Relaxed structures from a DFT study of these cases:
- N on O's site with added H near the interface of amorphous HfO2 on amorphous In2O3
- N on O's site near the interface of amorphous HfO2 on amorphous In2O3

They can include metastable forms and reference structures, such as a clean host or a free molecule. Learned potentials proposed many of the starting structures, and made any amorphous part.

A periodic cell (HHf40In52NO157), relaxed in r2SCAN:
251
Lattice="11 0 0 0 11 0 0 0 26.2338" pbc="T T T"
O 10.883 9.497 0.019
Hf 7.721 8.142 0.213
Hf 5.61 5.469 0.333
O 9.527 7.148 0.263
O 5.837 9.465 0.271
O 10.991 4.58 0.425
In 1.82 5.694 0.55
O 3.914 6.434 0.525
In 9.835 0.24 0.627
O 1.067 0.837 0.577
O 7.733 0.881 0.747
O 2.724 3.68 1.001
O 2.787 9.675 1.117
In 5.733 0.341 1.398
In 0.767 2.915 1.426
In 4.307 8.284 1.391
O 3.786 1.272 1.601
O 6.534 7.166 1.645
O 8.676 9.342 1.667
O 9.911 1.986 1.895
In 10.736 8.322 1.895
In 7.933 2.859 2.048
O 5.594 4.597 2.114
O 1.521 7.233 2.069
In 2.128 0.149 2.453
O 6.106 2.013 2.65
In 4.195 3.067 2.705
O 1.025 4.743 2.912
O 8.259 4.697 3.078
O 0.214 10.171 3.082
O 5.646 10.162 3.235
O 1.376 1.945 3.299
In 7.506 9.168 3.335
O 4.267 7.492 3.372
In 6.501 5.936 3.456
In 10.166 5.324 3.623
O 10.034 7.443 3.733
In 2.372 6.425 3.777
In 10.296 1.405 3.917
O 8.26 1.964 4.089
O 3.508 4.51 4.182
O 7.168 7.569 4.512
O 2.704 10.543 4.492
In 6.355 0.93 4.568
O 4.347 1.994 4.649
In 1.582 3.592 4.674
O 10.434 3.404 4.767
In 4.257 9.034 4.829
O 7.927 10.401 4.949
In 0.825 9.583 5.052
O 2.258 8.023 5.279
O 6.423 5.003 5.413
In 8.308 3.576 5.488
O 1.277 5.573 5.575
In 8.979 7.515 5.638
O 10.729 0.449 5.696
O 9.247 5.485 5.695
In 4.81 3.703 5.817
In 3.218 0.854 6.127
O 5.13 10.685 6.143
O 6.697 2.388 6.204
O 1.841 2.54 6.452
O 10.411 8.859 6.488
O 4.651 7.902 6.603
In 9.022 10.521 6.676
In 10.77 4.912 7.034
In 2.635 6.687 6.974
In 6.039 6.33 7.128
O 4.197 5.181 7.242
O 7.621 7.877 7.195
O 9.638 3.08 7.426
In 0.334 1.558 7.537
O 4.226 2.316 7.462
O 1.903 10.852 7.57
In 6.024 1.343 7.85
In 5.759 9.318 7.842
O 1.579 4.993 8.146
O 7.432 10.754 8.073
O 10.171 6.482 8.312
O 10.156 0.06 8.405
In 2.959 3.56 8.537
O 7.309 5.142 8.582
O 1.837 7.649 8.645
In 0.399 9.185 8.582
O 4.725 10.917 8.969
In 8.329 7.127 9.062
O 5.903 7.616 9.069
In 8.686 3.455 9.338
O 1.505 2.121 9.361
In 2.674 0.293 9.565
O 6.626 2.387 9.571
O 9.579 8.83 9.701
In 0.724 6.003 9.762
O 10.447 4.314 9.972
H 3.208 7.458 10.023
In 8.671 10.785 10.009
In 6.024 4.495 10.145
O 4.033 4.181 10.171
O 1.363 9.928 10.384
O 9.309 1.793 10.631
In 5.613 0.801 10.811
O 6.697 9.995 10.796
O 3.502 7.452 10.959
In 0.346 2.832 11.107
O 7.924 7.243 11.136
In 5.783 8.015 11.108
O 3.64 1.113 11.256
O 7.781 4.259 11.311
O 1.654 4.775 11.515
O 0.466 7.167 11.461
O 5.66 5.928 11.693
In 9.662 8.247 11.826
In 1.936 8.673 11.949
In 3.639 5.333 11.982
O 9.007 10.27 12.079
In 8.268 2.587 12.436
O 6.706 1.188 12.491
O 1.048 1.669 12.77
In 7.602 5.863 12.76
O 10.212 3.671 12.851
In 3.112 2.131 12.987
In 0.199 5.511 12.979
O 4.454 3.659 13.122
O 5.966 8.536 13.132
In 7.127 10.256 13.22
O 0.127 8.985 13.343
O 9.444 6.758 13.403
N 3.236 9.088 13.46
In 10.227 10.818 13.673
O 9.254 1.601 14.034
O 3.899 6.083 14.076
O 7.198 3.496 14.188
O 1.525 4.054 14.245
O 3.681 1.047 14.642
Hf 0.155 2.659 14.569
O 6.604 6.034 14.58
Hf 4.528 8.07 14.648
O 8.772 9.401 14.659
In 2.273 10.405 14.715
Hf 5.378 4.289 14.833
O 0.73 6.46 14.798
O 6.873 0.365 15.156
O 0.538 0.556 15.154
Hf 10.441 8.007 15.18
Hf 2.409 5.535 15.523
Hf 7.934 2.214 15.638
O 9.689 3.632 15.656
O 1.173 8.879 15.74
O 6.245 8.505 15.784
O 3.57 3.879 15.925
Hf 4.898 0.608 16.224
O 9.152 6.531 16.247
O 3.831 9.781 16.156
O 5.894 2.627 16.278
O 3.366 7.205 16.294
Hf 7.101 6.861 16.463
Hf 8.036 10.058 16.512
O 9.145 0.808 16.58
O 0.913 2.479 16.588
O 5.679 5.362 16.728
O 9.986 9.292 16.899
Hf 9.383 4.748 17.276
Hf 2.315 8.584 17.343
Hf 0.104 0.814 17.402
O 1.751 5.089 17.385
O 8.043 3.236 17.49
O 6.257 10.755 17.519
O 3.647 1.193 17.658
Hf 2.568 3.152 17.655
O 7.775 8.369 17.792
O 1.463 10.426 17.932
Hf 6.241 3.995 18.02
O 0.683 7.507 18.116
O 7.637 5.623 18.259
O 4.394 3.47 18.564
O 10.605 4.481 18.78
Hf 9.96 8.627 18.839
O 8.494 10.375 18.826
O 10.069 1.587 19.037
O 1.484 1.707 18.956
Hf 6.573 9.681 19.148
O 3.158 9.059 19.206
Hf 2.909 0.172 19.383
Hf 1.211 5.859 19.351
O 5.816 7.85 19.383
O 2.122 3.916 19.647
O 3.154 6.27 19.596
O 9.06 7.204 19.903
O 4.951 10.723 19.93
Hf 0.228 2.96 20.133
O 6.131 4.475 20.101
Hf 7.142 6.413 20.209
O 10.503 9.927 20.274
Hf 8.947 0.606 20.428
Hf 4.08 3.692 20.531
Hf 4.02 7.691 20.512
O 7.203 1.806 20.598
O 0.496 7.453 20.633
O 3.664 1.722 20.79
O 7.187 10.253 21.071
O 0.278 4.934 21.188
O 1.928 10.77 21.226
O 9.579 2.502 21.347
O 8.424 5.148 21.297
Hf 5.618 0.79 21.536
O 5.48 6.662 21.513
Hf 0.852 9.114 21.738
Hf 7.446 3.498 21.833
Hf 9.901 6.543 21.835
O 1.086 2.487 21.999
O 3.191 4.733 21.999
O 7.803 7.608 21.994
O 2.784 8.081 22.053
O 5.369 2.863 22.159
O 9.325 0.137 22.383
O 10.017 8.535 22.646
O 4.261 10.94 22.742
Hf 2.471 1.078 22.829
Hf 8.053 9.567 22.89
Hf 1.315 4.46 23.021
O 6.463 4.789 23.21
O 0.661 6.478 23.205
Hf 10.233 1.801 23.287
Hf 6.485 6.811 23.37
O 6.792 0.328 23.534
O 8.208 2.782 23.519
Hf 4.444 4.403 23.623
O 6.168 8.84 23.648
O 0.814 0.612 23.831
O 2.999 2.828 23.827
O 1.162 9.05 23.828
O 9.225 6.287 23.896
O 10.754 3.67 24.014
O 4.561 6.442 23.965
Hf 2.631 7.318 24.007
O 2.494 5.234 24.522
Hf 5.037 10.312 24.539
Hf 10.48 7.877 24.683
O 8.595 9.023 24.808
O 3.143 0.433 24.875
O 3.535 8.915 24.924
O 9.366 1.137 25.029
Hf 7.437 1.776 25.104
In 9.406 4.764 25.34
O 6.898 6.563 25.412
O 4.99 3.879 25.514
O 5.491 1.128 25.596
O 1.286 7.38 25.61
Hf 1.788 10.094 25.562
In 3.55 2.243 25.883
O 7.832 3.619 26.201

A periodic cell (HHf40In52NO157, charge +4), relaxed in r2SCAN:
251
Lattice="11 0 0 0 11 0 0 0 26.2338" pbc="T T T"
Hf 5.261 5.453 0.131
O 10.963 4.449 0.198
O 9.485 7.182 0.321
Hf 7.723 8.188 0.265
O 5.785 9.494 0.271
O 1.059 0.795 0.546
In 9.75 0.199 0.6
O 3.675 6.521 0.622
O 7.658 0.897 0.714
In 1.593 5.651 0.815
O 2.702 3.662 0.976
O 2.661 9.608 1.181
In 0.682 2.819 1.326
In 5.714 0.393 1.406
In 4.315 8.361 1.404
O 3.757 1.255 1.589
O 8.688 9.508 1.627
O 9.871 1.897 1.876
In 7.946 2.873 1.943
In 10.647 8.465 1.938
O 5.531 4.814 1.986
O 6.644 7.623 1.971
O 1.151 7.101 2.375
In 2.124 0.163 2.484
O 6.066 2.166 2.572
In 4.177 3.168 2.597
O 0.763 4.521 2.674
O 8.28 4.732 3.083
O 0.252 10.166 3.193
O 1.267 1.894 3.321
In 6.568 6.056 3.347
O 5.718 10.299 3.304
O 4.195 7.722 3.432
In 7.522 9.129 3.359
In 10.221 5.562 3.587
O 9.534 7.617 3.605
In 2.45 6.607 3.926
In 10.23 1.378 3.96
O 8.236 1.984 3.968
O 3.373 4.636 4.076
In 6.383 1.028 4.531
O 4.27 2.14 4.547
In 1.482 3.632 4.505
O 2.747 10.64 4.588
O 6.893 7.659 4.836
O 10.328 3.429 4.94
In 4.392 9.238 4.908
O 8.149 10.429 4.866
In 8.168 3.768 5.147
O 0.888 5.699 5.125
In 0.917 9.69 5.147
O 6.331 5.117 5.234
O 2.384 8.113 5.488
In 8.974 7.73 5.629
In 4.732 3.862 5.672
O 9.086 5.672 5.666
O 10.786 0.513 5.808
O 6.639 2.586 5.998
In 3.3 1.069 6.119
O 5.2 10.9 6.127
O 1.873 2.769 6.419
O 10.611 8.855 6.59
In 6.064 6.669 6.687
In 9.048 10.571 6.722
In 10.735 4.919 6.754
O 4.777 8.329 6.938
O 4.202 5.48 7.014
In 2.879 7.08 7.217
O 7.92 8.649 7.234
O 4.26 2.607 7.423
In 0.403 1.667 7.554
O 2.048 0.062 7.717
O 10.078 3.233 7.795
O 1.505 5.434 7.944
In 5.994 9.876 7.915
O 7.599 0.473 7.999
In 6.197 2.013 7.963
In 2.877 3.889 8.324
O 9.649 5.93 8.416
O 10.204 0.042 8.537
In 0.611 9.524 8.592
O 7.054 3.734 8.662
O 6.506 6.697 8.777
O 2.003 7.974 8.86
In 8.469 7.59 8.967
O 5.026 0.515 9.089
O 1.619 2.368 9.316
In 9.003 4.052 9.415
In 2.886 0.673 9.632
In 0.555 6.325 9.6
O 7.186 9.495 9.725
O 10.396 8.167 9.811
In 5.964 4.958 9.916
In 8.603 0.228 9.98
O 3.959 4.589 9.952
O 4.462 9.241 10.438
O 9.431 2.155 10.501
O 1.485 10.214 10.562
O 10.61 4.836 10.692
In 6.099 8.055 10.858
In 2.622 8.46 10.915
In 0.411 2.877 11.027
O 8.038 7.257 11.101
In 5.407 0.055 11.187
O 7.63 4.331 11.226
O 1.801 6.63 11.392
O 3.682 1.084 11.526
O 7.239 0.852 11.639
O 5.487 6.242 11.641
O 9.481 10.244 11.749
In 9.785 8.135 11.838
O 1.93 4.008 12
In 3.55 5.309 11.959
In 8.293 2.641 12.339
In 0.479 10.6 12.531
O 0.984 1.571 12.568
In 7.704 5.828 12.654
O 6.337 9.384 12.663
In 0.3 5.237 12.893
O 10.167 3.48 12.969
In 2.952 2.334 13.112
O 4.522 3.709 13.071
N 3.176 8.872 13.11
O 9.609 6.561 13.22
O 0.237 8.646 13.23
In 8.04 10.574 13.34
O 2.65 9.944 13.382
H 6.118 8.906 13.499
O 9.085 1.339 13.906
O 7.065 3.009 14.061
O 3.588 6.069 14.075
O 6.834 5.562 14.447
Hf 10.965 2.227 14.518
O 1.45 3.591 14.482
O 0.416 0.172 14.619
O 3.683 1.036 14.676
O 8.774 9.057 14.733
Hf 5.438 4.032 14.789
O 0.688 6.198 14.765
Hf 4.04 7.863 14.993
O 5.943 7.944 15.047
O 6.953 0.192 15.129
Hf 10.615 7.923 15.076
Hf 2.291 5.176 15.517
Hf 7.951 2.078 15.648
In 2.161 10.768 15.594
O 9.678 3.361 15.704
O 1.488 8.62 15.658
O 3.591 3.665 15.933
O 3.935 9.645 16.083
Hf 5.016 0.538 16.178
O 9.167 6.404 16.172
Hf 7.116 6.691 16.22
O 5.91 2.474 16.269
O 0.981 1.788 16.514
Hf 8.17 9.956 16.504
O 9.22 0.715 16.564
O 5.678 5.245 16.577
O 3.301 6.867 16.56
O 10.126 9.229 17.001
Hf 9.351 4.63 17.244
O 1.575 4.732 17.342
O 7.313 8.325 17.395
O 7.977 3.152 17.487
O 6.362 10.763 17.497
O 3.607 0.971 17.579
Hf 2.534 2.869 17.62
Hf 2.234 8.236 17.564
Hf 10.943 0.486 17.66
O 1.592 10.22 17.777
Hf 6.195 3.942 17.978
O 0.61 7.232 18.086
O 7.578 5.57 18.172
O 4.354 3.284 18.503
O 10.496 4.316 18.8
O 8.521 10.078 18.817
O 1.393 1.446 19.02
Hf 10.081 8.469 18.975
O 9.936 1.485 19.06
Hf 6.521 9.539 19.069
O 3.088 8.893 19.321
Hf 1.148 5.598 19.361
Hf 2.914 10.99 19.426
O 3.048 6.202 19.482
O 5.738 7.742 19.464
O 2.084 3.7 19.594
O 8.879 7.212 19.841
O 4.944 10.611 19.85
O 6.059 4.39 20.044
Hf 0.163 2.792 20.154
Hf 7.054 6.306 20.228
O 10.643 9.897 20.205
Hf 8.824 0.476 20.437
Hf 4.057 3.503 20.48
O 7.149 1.69 20.565
O 0.358 7.358 20.576
Hf 3.967 7.46 20.609
O 3.631 1.547 20.768
O 7.147 10.121 21.007
O 0.276 4.811 21.15
O 9.512 2.367 21.339
O 8.394 5.045 21.255
O 1.959 10.579 21.265
Hf 5.585 0.645 21.52
O 5.434 6.509 21.627
Hf 7.423 3.383 21.807
Hf 0.862 8.965 21.802
O 3.172 4.62 21.88
Hf 9.806 6.461 21.867
O 1.045 2.329 21.968
O 7.757 7.485 22.005
O 5.34 2.75 22.104
O 2.692 7.834 22.126
O 9.271 10.996 22.331
O 9.975 8.443 22.638
O 4.224 10.793 22.712
Hf 2.444 0.953 22.823
Hf 7.982 9.452 22.886
Hf 1.275 4.344 22.987
O 6.464 4.664 23.218
Hf 10.19 1.644 23.264
O 0.445 6.316 23.255
O 6.735 0.206 23.457
O 8.175 2.67 23.476
Hf 4.404 4.304 23.525
Hf 6.588 6.662 23.505
O 6.14 8.698 23.68
O 0.776 0.448 23.802
O 2.945 2.739 23.763
O 10.687 3.534 23.893
O 8.959 6.229 23.915
O 1.136 8.881 23.886
O 4.641 6.275 24.208
Hf 2.609 7.205 24.161
O 2.507 5.147 24.373
Hf 5.009 10.22 24.533
Hf 10.421 7.787 24.735
O 3.112 0.351 24.839
O 8.562 8.971 24.799
O 9.296 1.01 24.978
O 3.507 8.833 24.997
Hf 7.365 1.704 25.07
In 9.346 4.595 25.196
O 4.91 3.747 25.431
O 5.437 1.056 25.53
O 6.788 6.56 25.649
Hf 1.748 10.053 25.581
O 1.203 7.203 25.676
In 3.474 2.167 25.852
O 7.821 3.505 26.111
O 10.86 9.457 26.225

A periodic cell (HHf40In52NO157, charge +5, net moment 1 μB), relaxed in r2SCAN:
251
Lattice="11 0 0 0 11 0 0 0 26.2338" pbc="T T T"
Hf 5.266 5.456 0.117
O 10.956 4.455 0.201
O 9.492 7.165 0.284
Hf 7.745 8.177 0.254
O 5.764 9.497 0.273
O 1.028 0.814 0.539
In 9.761 0.193 0.606
O 3.673 6.523 0.558
O 7.648 0.904 0.733
In 1.595 5.662 0.794
O 2.687 3.671 0.948
O 2.662 9.665 1.129
In 0.664 2.83 1.331
In 5.693 0.402 1.388
In 4.253 8.361 1.354
O 3.748 1.279 1.586
O 8.706 9.508 1.601
O 9.854 1.895 1.908
In 10.664 8.436 1.933
In 7.94 2.833 1.952
O 5.497 4.858 1.984
O 6.673 7.624 1.957
O 1.268 7.166 2.295
In 2.112 0.173 2.473
O 6.031 2.222 2.547
In 4.136 3.227 2.565
O 0.775 4.549 2.663
O 8.221 4.649 3.115
O 0.279 10.158 3.188
O 1.251 1.905 3.321
In 6.566 6.075 3.347
In 7.503 9.158 3.31
O 5.771 10.375 3.334
O 4.176 7.779 3.395
O 9.558 7.479 3.499
In 10.178 5.482 3.596
In 2.428 6.639 3.917
In 10.225 1.335 3.966
O 8.185 1.797 4.066
O 3.35 4.683 4.067
In 6.179 1.186 4.482
O 4.201 2.211 4.533
In 1.465 3.646 4.502
O 2.738 10.665 4.602
O 6.845 7.707 4.808
O 8.687 9.909 4.841
O 10.272 3.447 4.874
In 4.384 9.258 4.891
O 0.873 5.693 5.123
In 8.152 3.754 5.157
O 6.313 5.166 5.236
In 0.896 9.702 5.163
In 8.981 7.831 5.53
O 2.381 8.127 5.483
In 4.681 3.954 5.668
O 9.044 5.732 5.692
O 10.795 0.54 5.841
O 6.571 2.674 5.98
In 3.257 1.106 6.124
O 5.201 10.957 6.083
O 1.838 2.791 6.413
In 6.089 6.736 6.667
O 10.667 8.851 6.679
In 10.711 4.977 6.755
In 9.078 10.566 6.758
O 4.778 8.38 6.924
O 4.211 5.544 7.046
In 2.876 7.127 7.229
O 7.88 8.642 7.299
O 4.234 2.667 7.39
In 0.382 1.7 7.57
O 2.031 0.088 7.735
O 10.045 3.262 7.761
O 7.601 0.503 7.942
In 6.178 2.048 7.919
O 1.499 5.455 7.947
In 5.972 9.93 7.881
In 2.869 3.923 8.335
O 9.67 5.908 8.459
O 10.2 0.064 8.586
In 0.607 9.528 8.595
O 7.068 3.701 8.724
O 6.497 6.697 8.806
O 1.986 7.977 8.887
O 4.984 0.586 8.99
In 8.507 7.543 8.952
O 1.598 2.402 9.318
In 9.022 4.059 9.431
In 2.863 0.699 9.623
In 0.6 6.351 9.624
O 10.384 8.168 9.832
O 7.028 9.705 9.821
In 5.96 4.916 9.947
In 8.587 0.277 9.99
O 3.956 4.571 9.982
O 4.39 9.228 10.184
O 9.419 2.19 10.521
In 5.992 8.003 10.61
O 1.485 10.217 10.598
O 10.642 4.867 10.717
In 2.651 8.5 10.95
In 5.435 0.044 11.018
In 0.426 2.887 11.047
O 7.954 7.382 11.107
O 7.648 4.415 11.278
O 1.861 6.679 11.431
O 3.724 1.088 11.475
O 5.471 6.267 11.63
O 7.214 0.883 11.715
In 9.747 8.148 11.839
O 9.441 10.252 11.766
O 1.936 4.024 12.032
In 3.555 5.314 11.991
In 8.292 2.708 12.367
O 1.024 1.543 12.541
In 0.464 10.585 12.492
O 5.88 9.433 12.575
In 7.577 5.948 12.696
In 0.259 5.249 12.862
O 10.212 3.452 12.968
O 3.645 8.997 12.988
In 2.995 2.305 13.083
O 4.552 3.704 13.111
O 9.559 6.583 13.222
O 0.28 8.62 13.185
In 7.986 10.605 13.327
N 4.949 8.955 13.4
O 9.064 1.358 13.894
O 7.162 3.26 14.143
O 3.608 6.043 14.118
O 0.415 0.097 14.545
Hf -0.001 2.17 14.499
O 1.493 3.502 14.498
O 6.658 5.862 14.51
O 3.639 0.941 14.634
O 0.692 6.183 14.711
O 8.721 9.044 14.671
Hf 5.425 4.13 14.839
Hf 3.808 7.909 14.972
Hf 10.654 7.911 15.019
O 6.943 0.232 15.1
Hf 2.255 5.121 15.52
Hf 7.968 2.097 15.624
O 1.609 8.553 15.572
In 2.104 10.75 15.627
O 9.758 3.301 15.703
O 5.714 7.965 15.891
O 3.612 3.67 15.967
Hf 4.976 0.54 16.122
O 3.861 9.663 16.1
O 9.223 6.312 16.164
O 5.925 2.434 16.272
Hf 7.195 6.608 16.426
O 9.222 0.696 16.542
O 1.004 1.655 16.501
H 5.646 8.752 16.46
Hf 8.195 9.955 16.456
O 3.199 6.803 16.555
O 5.721 5.167 16.682
O 10.19 9.283 16.898
Hf 9.455 4.559 17.227
O 1.442 4.636 17.291
O 6.23 10.376 17.311
O 8.033 3.118 17.465
O 3.622 0.969 17.567
Hf 2.53 2.843 17.63
O 7.77 8.232 17.56
Hf 10.928 0.409 17.71
Hf 2.234 8.153 17.665
O 1.607 10.158 17.787
Hf 6.242 3.849 18.031
O 0.515 7.216 18.048
O 7.643 5.504 18.214
O 4.364 3.241 18.518
Hf 9.928 8.429 18.831
O 8.483 10.222 18.754
O 10.474 4.298 18.87
O 1.415 1.437 19.012
O 9.957 1.499 19.062
Hf 6.548 9.516 19.092
O 2.937 6.354 19.297
O 3.16 8.918 19.337
Hf 1.084 5.597 19.378
O 5.768 7.714 19.397
Hf 2.942 10.987 19.414
O 2.1 3.724 19.581
O 5.006 10.661 19.798
O 8.89 7.173 19.903
O 10.619 9.832 20.043
O 6.057 4.367 20.065
Hf 0.183 2.776 20.172
Hf 7.062 6.282 20.258
Hf 8.827 0.503 20.433
O 7.149 1.698 20.541
Hf 4.064 3.46 20.491
O 0.373 7.298 20.569
Hf 3.951 7.424 20.573
O 3.62 1.518 20.786
O 7.171 10.119 21.006
O 0.284 4.781 21.172
O 1.916 10.577 21.233
O 9.516 2.361 21.347
O 8.398 5.021 21.264
Hf 5.602 0.633 21.535
O 5.434 6.529 21.595
Hf 0.841 8.938 21.734
Hf 7.427 3.37 21.818
O 3.204 4.664 21.833
Hf 9.809 6.44 21.863
O 1.05 2.311 21.973
O 7.748 7.478 22.009
O 5.344 2.722 22.112
O 2.69 7.821 22.075
O 9.318 10.974 22.306
O 9.977 8.43 22.6
O 4.222 10.756 22.684
Hf 2.447 0.931 22.808
Hf 8.001 9.445 22.879
Hf 1.28 4.324 22.995
O 6.456 4.669 23.192
Hf 10.191 1.633 23.278
O 0.453 6.306 23.253
O 6.739 0.21 23.431
O 8.182 2.669 23.486
Hf 4.404 4.311 23.513
Hf 6.589 6.666 23.51
O 2.941 2.745 23.723
O 6.154 8.701 23.683
O 0.786 0.457 23.83
O 1.138 8.885 23.832
O 10.695 3.524 23.902
O 8.96 6.222 23.902
Hf 2.605 7.207 24.13
O 4.644 6.282 24.18
O 2.522 5.145 24.354
Hf 5.01 10.212 24.526
Hf 10.432 7.783 24.711
O 3.124 0.365 24.815
O 8.578 8.969 24.782
O 9.283 0.985 24.979
O 3.497 8.84 24.966
Hf 7.366 1.709 25.079
In 9.343 4.605 25.199
O 4.912 3.747 25.417
O 5.441 1.055 25.516
Hf 1.728 10.071 25.536
O 6.796 6.554 25.636
O 1.209 7.207 25.642
In 3.469 2.173 25.834
O 7.826 3.5 26.117
O 10.869 9.446 26.211

A periodic cell (HHf40In52NO157, charge +5, net moment 1 μB), relaxed in r2SCAN:
251
Lattice="11 0 0 0 11 0 0 0 26.2338" pbc="T T T"
Hf 5.244 5.435 0.12
O 10.936 4.446 0.211
O 9.47 7.145 0.291
Hf 7.725 8.16 0.261
O 5.744 9.484 0.287
O 1.014 0.802 0.548
In 9.743 0.181 0.613
O 3.654 6.503 0.573
O 7.63 0.892 0.747
In 1.576 5.651 0.805
O 2.671 3.659 0.962
O 2.638 9.649 1.143
In 0.647 2.819 1.337
In 5.678 0.389 1.402
In 4.231 8.347 1.353
O 3.735 1.267 1.603
O 8.697 9.498 1.606
O 9.841 1.884 1.915
In 10.654 8.432 1.94
In 7.929 2.827 1.959
O 5.488 4.852 1.992
O 6.671 7.622 1.975
O 1.246 7.15 2.315
In 2.099 0.166 2.481
O 6.02 2.216 2.553
In 4.125 3.221 2.572
O 0.757 4.535 2.67
O 8.216 4.648 3.12
O 0.275 10.149 3.202
O 1.24 1.898 3.33
In 7.507 9.155 3.32
O 5.772 10.369 3.349
In 6.558 6.075 3.353
O 4.169 7.776 3.399
O 9.542 7.482 3.507
In 10.173 5.487 3.598
In 2.425 6.639 3.93
In 10.218 1.328 3.974
O 8.182 1.797 4.07
O 3.34 4.68 4.074
In 6.178 1.187 4.484
O 4.199 2.21 4.54
In 1.454 3.642 4.507
O 2.744 10.664 4.613
O 6.839 7.715 4.828
O 8.695 9.916 4.847
O 10.266 3.443 4.892
In 4.393 9.256 4.894
O 0.864 5.695 5.124
In 8.151 3.759 5.157
O 6.309 5.17 5.24
In 0.906 9.7 5.171
In 8.982 7.837 5.541
O 2.39 8.125 5.499
In 4.676 3.959 5.667
O 9.04 5.738 5.701
O 10.809 0.547 5.85
O 6.569 2.681 5.974
In 3.265 1.108 6.133
O 5.212 10.961 6.088
O 1.848 2.799 6.418
In 6.091 6.735 6.679
O 10.684 8.855 6.692
In 10.714 4.998 6.764
In 9.098 10.575 6.764
O 4.787 8.39 6.939
O 4.217 5.551 7.055
In 2.895 7.146 7.253
O 7.905 8.675 7.308
O 4.24 2.679 7.394
In 0.398 1.712 7.575
O 2.046 0.093 7.749
O 10.083 3.287 7.792
O 7.622 0.53 7.945
In 6.188 2.067 7.914
In 6.009 9.938 7.864
O 1.511 5.478 7.957
In 2.882 3.941 8.339
O 9.677 5.938 8.461
O 10.224 0.076 8.593
In 0.63 9.536 8.602
O 7.072 3.739 8.69
O 6.5 6.739 8.816
O 2.025 7.997 8.927
O 4.988 0.599 8.977
In 8.511 7.57 8.967
O 1.625 2.412 9.326
In 9.018 4.096 9.425
In 2.876 0.699 9.639
In 0.625 6.378 9.635
O 10.408 8.185 9.836
O 7.032 9.719 9.808
In 5.974 4.948 9.929
In 8.609 0.304 9.982
O 3.971 4.597 9.984
O 4.4 9.288 10.31
O 9.425 2.223 10.508
O 1.498 10.233 10.62
O 10.644 4.917 10.728
In 6.008 8.043 10.69
In 5.493 0.098 10.98
In 0.406 2.931 11.01
In 2.659 8.529 11.014
O 7.986 7.409 11.113
O 7.672 4.429 11.25
O 3.732 1.051 11.514
O 1.912 6.703 11.471
O 5.52 6.259 11.631
O 7.244 0.931 11.685
In 9.782 8.173 11.847
O 9.446 10.274 11.754
O 1.942 4.085 11.976
In 3.603 5.356 11.999
In 8.296 2.725 12.368
O 1.002 1.591 12.496
In 0.449 10.625 12.493
O 6.105 9.41 12.603
In 7.627 5.951 12.677
In 0.28 5.265 12.873
In 2.931 2.421 12.979
O 10.202 3.488 12.973
O 4.573 3.68 13.035
O 4.043 8.656 13.085
O 9.591 6.604 13.227
O 0.314 8.654 13.185
N 4.935 9.674 13.265
In 7.991 10.61 13.32
H 3.988 0.239 13.818
O 9.082 1.361 13.896
O 7.121 3.198 14.113
O 3.836 5.937 14.215
O 0.5 0.168 14.52
O 3.664 0.906 14.461
Hf 10.998 2.213 14.504
O 1.504 3.539 14.469
O 6.747 5.777 14.494
O 0.769 6.206 14.685
O 8.788 9.08 14.667
Hf 5.4 4.143 14.788
Hf 10.624 7.9 15.019
O 6.926 0.221 15.088
Hf 4.268 7.85 15.075
Hf 2.321 5.168 15.522
Hf 7.946 2.088 15.621
O 9.731 3.31 15.719
O 6.073 8.114 15.661
O 1.375 8.597 15.746
In 2.056 10.691 15.723
O 3.596 3.619 15.928
O 3.873 9.672 15.934
Hf 5.035 0.489 16.192
O 9.235 6.333 16.169
O 5.893 2.42 16.257
Hf 7.203 6.636 16.394
O 0.946 1.667 16.514
O 3.255 6.9 16.535
Hf 8.128 9.91 16.452
O 9.154 0.675 16.552
O 5.685 5.214 16.644
O 10.12 9.342 16.971
Hf 9.4 4.563 17.248
O 1.52 4.681 17.293
O 6.254 10.509 17.396
O 3.543 0.926 17.453
O 7.976 3.123 17.46
Hf 2.482 2.842 17.618
O 7.791 8.225 17.646
Hf 10.854 0.396 17.718
Hf 2.138 8.128 17.653
O 1.575 10.161 17.832
Hf 6.178 3.866 17.992
O 0.445 7.188 18.105
O 7.609 5.499 18.212
O 4.326 3.179 18.505
O 10.487 4.266 18.833
Hf 9.837 8.427 18.838
O 8.435 10.224 18.814
O 1.385 1.427 19.015
O 9.915 1.482 19.083
Hf 6.507 9.514 19.119
O 2.918 6.312 19.318
O 3.106 8.89 19.328
Hf 1.056 5.588 19.416
O 5.737 7.704 19.412
Hf 2.876 10.958 19.444
O 2.067 3.703 19.59
O 4.944 10.65 19.804
O 8.899 7.099 19.934
O 6.004 4.357 20.033
O 10.58 9.787 20.075
Hf 0.157 2.754 20.183
Hf 7.034 6.258 20.249
Hf 8.779 0.495 20.46
Hf 4.024 3.448 20.484
O 7.107 1.68 20.569
O 0.385 7.245 20.64
Hf 3.923 7.41 20.574
O 3.581 1.506 20.8
O 7.104 10.102 21.032
O 0.231 4.741 21.185
O 1.888 10.556 21.238
O 8.344 4.997 21.285
O 9.486 2.344 21.362
Hf 5.551 0.621 21.543
O 5.404 6.495 21.599
Hf 0.804 8.908 21.744
Hf 7.384 3.35 21.843
O 3.157 4.631 21.845
Hf 9.773 6.411 21.879
O 1.016 2.285 21.987
O 7.712 7.47 22.01
O 5.301 2.716 22.115
O 2.682 7.808 22.094
O 9.276 10.952 22.325
O 9.948 8.402 22.617
O 4.187 10.735 22.699
Hf 2.416 0.915 22.826
Hf 7.966 9.424 22.896
Hf 1.245 4.304 23.014
O 6.422 4.642 23.219
Hf 10.162 1.611 23.288
O 0.413 6.269 23.286
O 6.702 0.195 23.452
O 8.153 2.647 23.499
Hf 4.367 4.291 23.52
Hf 6.56 6.644 23.508
O 2.904 2.724 23.743
O 6.128 8.68 23.706
O 0.757 0.43 23.841
O 1.115 8.861 23.843
O 10.665 3.496 23.924
O 8.916 6.202 23.91
Hf 2.588 7.191 24.14
O 4.616 6.263 24.188
O 2.495 5.127 24.367
Hf 4.988 10.199 24.54
Hf 10.411 7.762 24.721
O 3.099 0.347 24.83
O 8.559 8.957 24.795
O 9.256 0.969 24.991
O 3.476 8.821 24.986
Hf 7.339 1.693 25.094
In 9.32 4.594 25.212
O 4.883 3.726 25.424
O 5.415 1.039 25.536
Hf 1.707 10.047 25.546
O 6.766 6.544 25.646
O 1.192 7.199 25.657
In 3.444 2.154 25.849
O 7.801 3.488 26.127
O 10.849 9.432 26.222
